DFT results

Si0.5Ge0.5(100)-(2×1), with one H on each dimer atom, etch step (*Ge)2(*SiH)GeH + HF(g) → (*Ge)2(*SiH)GeF + H2(g) (HF replacing H), 1.22 nm² cell / transition-state theory on r²SCAN+rVV10 (remark: this method missed its lab check on barriers; a lower path may exist; one random arrangement of the alloy) / base-10 logarithm of the forward rate per unoccupied site in s⁻¹, from the gas at 1 Torr, 25 °C: -16.3 / base-10 logarithm of the forward rate per unoccupied site in s⁻¹, from the gas at 1 Torr, 250 °C: -7.7 / base-10 logarithm of the forward rate per unoccupied site in s⁻¹, from the gas at 1 Torr, 600 °C: -3.0 / common logarithm of the elementary-step rate constant in s⁻¹ at 25 °C, referenced to the adsorbed state: -10.9 / common logarithm of the elementary-step rate constant in s⁻¹ at 250 °C, referenced to the adsorbed state: -0.9
(2×1) Si(100) with one fluorine atom chemisorbed on each atom of the surface dimers, etch step (*Si)2(*SiF)SiF + HF(g) → (*Si)2SiF2 + *SiHF (HF breaking the Si-Si dimer bond; doped with P; P in place of a subsurface Si, two bonds from the site), 1.18 nm² cell / transition-state theory on rev-vdW-DF2//r²SCAN+rVV10 (remark: r2SCAN+rVV10 missed its lab check on barriers; a state is metallic, and so sensitive to the k-mesh; for very heavy doping, and the dopant's effect is uncertain by about 0.1 eV) / log10 of the forward rate per vacant site (s⁻¹) from the gas at a reactant partial pressure of 1 Torr and 25 °C: -14.7 / log10 of the forward rate per vacant site (s⁻¹) from the gas at a reactant partial pressure of 1 Torr and 250 °C: -7.0 / log10 of the forward rate per vacant site (s⁻¹) from the gas at a reactant partial pressure of 1 Torr and 600 °C: -2.8 / decadic logarithm of the barrier-crossing rate constant in s⁻¹ from the adsorbed state at 25 °C: -10.7 / decadic logarithm of the barrier-crossing rate constant in s⁻¹ from the adsorbed state at 250 °C: -0.8 / decadic logarithm of the barrier-crossing rate constant in s⁻¹ from the adsorbed state at 600 °C: 4.5
(101)-oriented α-cristobalite SiO2 with 4.9 single surface silanol groups per square nanometer, etch step (*O)3Si(SH) + HCl(g) → (*O)2SiCl(SH) + *OH (HCl breaking the Si-O back bond), 1.63 nm² cell / transition-state theory on HSE06-D3(BJ)//r²SCAN+rVV10 with a CCSD(T) cluster correction (remark: r2SCAN+rVV10 missed its lab check on barriers) / log10 of the forward rate per vacant site (s⁻¹) from the gas at a reactant partial pressure of 1 Torr and 25 °C: -25.4 / log10 of the forward rate per vacant site (s⁻¹) from the gas at a reactant partial pressure of 1 Torr and 250 °C: -13.5 / log10 of the forward rate per vacant site (s⁻¹) from the gas at a reactant partial pressure of 1 Torr and 600 °C: -7.1 / decadic logarithm of the barrier-crossing rate constant in s⁻¹ from the adsorbed state at 25 °C: -21.8 / decadic logarithm of the barrier-crossing rate constant in s⁻¹ from the adsorbed state at 250 °C: -7.0 / decadic logarithm of the barrier-crossing rate constant in s⁻¹ from the adsorbed state at 600 °C: 0.8
H-covered Ge(111) with one adatom bound to each topmost Ge, etch step (*Ge)3GeF + H2O(g) → (*Ge)2GeF(OH) + *GeH (H2O breaking the Ge-Ge back bond), 1.25 nm² cell / transition-state theory on RPBE//r²SCAN+rVV10 (remark: r2SCAN+rVV10 missed its lab check on barriers) / log10 of the forward rate per vacant site (s⁻¹) from the gas at a reactant partial pressure of 1 Torr and 25 °C: -33.1 / log10 of the forward rate per vacant site (s⁻¹) from the gas at a reactant partial pressure of 1 Torr and 250 °C: -17.9 / log10 of the forward rate per vacant site (s⁻¹) from the gas at a reactant partial pressure of 1 Torr and 600 °C: -9.7
β-Si3N4(0001) with surface densities of 6.0 NH2/nm² and 6.0 NH/nm², etch step (*N)SiF3 + H2O(g) → *NH + SiF3(OH)(g) (H2O breaking the last Si-N back bond; once the site has reacted with 2 HF; the site also has a dative bond), 1.50 nm² cell / transition-state theory on r²SCAN+rVV10 (remark: this method missed its lab check on barriers; the reference surface relaxed to a lower form) / base-10 logarithm of the forward rate per unoccupied site in s⁻¹, from the gas at 1 Torr, 25 °C: -7.3 / base-10 logarithm of the forward rate per unoccupied site in s⁻¹, from the gas at 1 Torr, 250 °C: -3.6 / base-10 logarithm of the forward rate per unoccupied site in s⁻¹, from the gas at 1 Torr, 600 °C: -1.6 / common logarithm of the elementary-step rate constant in s⁻¹ at 25 °C, referenced to the adsorbed state: -5.7 / common logarithm of the elementary-step rate constant in s⁻¹ at 250 °C, referenced to the adsorbed state: 1.7 / common logarithm of the elementary-step rate constant in s⁻¹ at 600 °C, referenced to the adsorbed state: 5.7
amorphous InGaZnO4 surface bearing 6.9 OH groups per nm², reaction O-SnMe(NMe2)2* + H2O → O-SnMe(NMe2)(OH)* + HNMe2 (co-reactant's ligand exchange; following O-H* + SnMe(NMe2)3 → O-SnMe(NMe2)2* + HNMe2; the grafted Sn is bonded to two O of the surface), 1.16 nm² cell / transition-state theory on rev-vdW-DF2//r²SCAN+rVV10 (remark: r2SCAN+rVV10 missed its lab check on barriers; a higher saddle may lie on the way; one patch of a glass that a learned potential made) / log10 of the rate in s⁻¹ per unoccupied site for gas-phase reactant at 1 Torr crossing the barrier at 200 °C: 4.8 / log10 of the rate in s⁻¹ per unoccupied site for gas-phase reactant at 1 Torr crossing the barrier at 300 °C: 4.3 / log10 of the rate in s⁻¹ per unoccupied site for gas-phase reactant at 1 Torr crossing the barrier at 400 °C: 3.9 / log k (base 10, s⁻¹) referenced to the adsorbed state, T = 100 °C: 5.5 / log k (base 10, s⁻¹) referenced to the adsorbed state, T = 200 °C: 6.9 / log k (base 10, s⁻¹) referenced to the adsorbed state, T = 300 °C: 7.8
bare α-Al2O3(0001), etch step CCl4(g) → CCl3 (near the surface, with no covalent bond to it) + Cl (on 1 Al), where the CCl3 is held as a cation (CCl4 breaking its C-Cl bond), 1.37 nm² cell / transition-state theory on HSE06-D3(BJ)//r²SCAN+rVV10 (remark: not checked against measurements) / base-10 logarithm of the forward rate per unoccupied site in s⁻¹, from the gas at 1 Torr, 250 °C: 4.5 / base-10 logarithm of the forward rate per unoccupied site in s⁻¹, from the gas at 1 Torr, 600 °C: 3.5 / common logarithm of the elementary-step rate constant in s⁻¹ at 25 °C, referenced to the adsorbed state: 4.7 / common logarithm of the elementary-step rate constant in s⁻¹ at 250 °C, referenced to the adsorbed state: 8.0 / common logarithm of the elementary-step rate constant in s⁻¹ at 600 °C, referenced to the adsorbed state: 9.8